{"formula": "KSn₂Sb₂", "sg": "R3̄m", "xc": "r2SCAN+rVV10", "magnetic moment [μ_B/atom]": 0.00}
{"formula": "Y₂CoAl", "sg": "Pnma", "xc": "r2SCAN", "magnetic moment [μ_B/atom]": 0.00}
{"formula": "CaTeO₄", "sg": "Pbcn", "xc": "r2SCAN", "magnetic moment [μ_B/atom]": 0.00}
{"formula": "LaYCoAlO6", "sg": "Pc", "xc": "r2SCAN", "magnetic moment [μ_B/atom]": 0.00}
{"formula": "KLa2CuMo4O16", "sg": "P1", "xc": "r2SCAN", "magnetic moment [μ_B/atom]": 0.00}
{"formula": "W₁₇InAs₂", "sg": "I4mm", "xc": "r2SCAN", "magnetic moment [μ_B/atom]": 0.00}
{"formula": "Bi4MgS7", "sg": "Cm", "xc": "r2SCAN+rVV10", "magnetic moment [μ_B/atom]": 0.00}
{"formula": "Hf₅Re₃Hg₃", "sg": "P4/mmm", "xc": "r2SCAN", "magnetic moment [μ_B/atom]": 0.00}
{"formula": "Zr₂Ti₁₉Al₃₉", "sg": "Pmm2", "xc": "r2SCAN", "magnetic moment [μ_B/atom]": 0.00}
{"formula": "Pd₁₂GaTe₂₀Cl₃", "sg": "P3̄m1", "xc": "r2SCAN+rVV10", "magnetic moment [μ_B/atom]": 0.00}
{"formula": "Cu3Ga4Se8", "sg": "P-4", "xc": "r2SCAN+rVV10", "magnetic moment [μ_B/atom]": 0.00}
{"formula": "V₆MoSe₁₄", "sg": "Cm", "xc": "r2SCAN+D4", "remark": "the magnetic order is undecided", "magnetic moment [μ_B/atom]": 0.00}